Calculated properties

At the optB88-vdW//rev-vdW-DF2 level, the reaction Mo((CH3)3CN)2(N(CH3)2)2* → Mo((CH3)3CN)2(CH3NCH2)(N(CH3)2)* + H* on Mo(110) precovered with 3.4 N(CH3)2 per nm² (simulation cell of 1.75 nm² in the surface plane) (remark: the same calculation in rev-vdW-DF2 missed its lab check on clean surfaces' barriers; the layer rearranges into a higher form than its reference, and a lower one may exist) shows a barrier height from the adsorbed reactant to the transition state of 1.26 eV and a TS energy vs. gas-phase reactant of 0.35 eV.
According to RPBE//rev-vdW-DF2, conversion of the ring species cyclo[C(CH2CH3)CH2CH2CH2CH]* to cyclo[C(CH2CH3)CH2CH2CHCH]* with release of H* onto Ru(0001) (remark: the reactant is unbound in this method, so this means little) has a barrier height from the adsorbed reactant to the transition state of 0.38 eV.
According to rev-vdW-DF2, the step with initial state cyclo[C(C)CCHCHCH]* and final state CCHCHCHCC* on Rh (111) (remark: this method missed its lab check) has a barrier height from the adsorbed reactant to the transition state of 0.73 eV.